First-principles data

[PBEsol] Ti2Mn3Fe (R-3m) (remark: without LO-TO splitting): top zone-centre optical mode = 399 cm⁻¹